Simulation summary

Compound & Space group & Theory & Result \\
\hline
Cs2ReBr2Cl4 & I4/mmm & r2SCAN+rVV10 shifted to the HSE06 gap & real part of the refractive index at 589 nm with the electric field perpendicular to c 1.91; refractive index for 589 nm light polarised parallel to the c-axis 2.00 \\
YBr2F & Immm & r2SCAN+rVV10 shifted to the HSE06 gap & refractive index for 589 nm light polarised parallel to the a-axis 1.90; refractive index n along [010] at λ = 589 nm 1.67; refractive index for 589 nm light polarised parallel to the c-axis 1.84 \\
NaBi2Cl7 & P-1 & r2SCAN shifted to the HSE06 gap+SOC & refractive index at 589 nm in a direction 27° from the a axis 2.17; index of refraction at 589 nm for light polarized 29° from the c-axis 2.20; n (λ = 589 nm, E at 12° to b) 2.21 \\
LaTiNbO6 & C2 & r2SCAN shifted to the HSE06 gap & refractive index nearly perpendicular to (100) at a wavelength of 589 nm 2.10; refractive index n along [010] at λ = 589 nm 2.21; index of refraction at 589 nm for light polarized 8° from the c-axis 2.24 \\
K4TlBr5 & Immm & r2SCAN shifted to the HSE06 gap+SOC & refractive index for 589 nm light polarised parallel to the a-axis 1.78; refractive index n along [010] at λ = 589 nm 1.83; refractive index for 589 nm light polarised parallel to the c-axis 1.78 \\
InTaO4 & Pnc2 & r2SCAN shifted to the HSE06 gap & refractive index for 589 nm light polarised parallel to the a-axis 2.16; refractive index n along [010] at λ = 589 nm 2.13; refractive index for 589 nm light polarised parallel to the c-axis 2.05 \\
Rb2Mg(TeO3)2 & R-3m & r2SCAN shifted to the HSE06 gap & real part of the refractive index at 589 nm with the electric field perpendicular to c 1.93; refractive index for 589 nm light polarised parallel to the c-axis 1.74 \\
KMg4(PO4)3 & Pnnm & r2SCAN shifted to the HSE06 gap & refractive index for 589 nm light polarised parallel to the a-axis 1.57; refractive index n along [010] at λ = 589 nm 1.57; refractive index for 589 nm light polarised parallel to the c-axis 1.58 \\
Na4CeY3S8 & R-3m & r2SCAN shifted to the HSE06 gap & real part of the refractive index at 589 nm with the electric field perpendicular to c 2.14; refractive index for 589 nm light polarised parallel to the c-axis 2.03 \\
NaPb2BiSe4 & P2/m & r2SCAN+rVV10 shifted to the HSE06 gap & index of refraction at 589 nm for light polarized 49° from the c-axis 4.98; refractive index n along [010] at λ = 589 nm 5.08; refractive index at 589 nm in a direction 30° from the a axis 6.32 \\
Rb3Na3CaBr8 & R-3m & r2SCAN+rVV10 shifted to the HSE06 gap & real part of the refractive index at 589 nm with the electric field perpendicular to c 1.67; refractive index for 589 nm light polarised parallel to the c-axis 1.68 \\
RbBe2PH2 & Cmcm & r2SCAN shifted to the HSE06 gap & refractive index for 589 nm light polarised parallel to the a-axis 2.06; refractive index n along [010] at λ = 589 nm 2.16; refractive index for 589 nm light polarised parallel to the c-axis 2.17 \\
Cu3(P2O7)2 & P-1 & r2SCAN shifted to the HSE06 gap & refractive index n for 589 nm light polarised almost normal to the a–b plane 0.34; n (λ = 589 nm, E at 15° to b) 2.37; refractive index at 589 nm in a direction 34° from the a axis 2.55 \\
C10H10N4O4S2 & P21/c & r2SCAN+rVV10 shifted to the HSE06 gap & refractive index n along [010] at λ = 589 nm 1.88; refractive index at 589 nm in a direction 23° from the a axis 1.90; index of refraction at 589 nm for light polarized 14° from the c-axis 2.15 \\
C6H6MnO6S & Pnma & r2SCAN+rVV10 shifted to the HSE06 gap & refractive index for 589 nm light polarised parallel to the a-axis 1.59; refractive index n along [010] at λ = 589 nm 2.06; refractive index for 589 nm light polarised parallel to the c-axis 1.87 \\
K2Tb2ZrSe6 & C2/m & r2SCAN+rVV10 shifted to the HSE06 gap & index of refraction at 589 nm for light polarized perpendicular to the ab-plane 2.41; refractive index for 589 nm light polarised parallel to the a-axis 2.78; refractive index n along [010] at λ = 589 nm 2.80 \\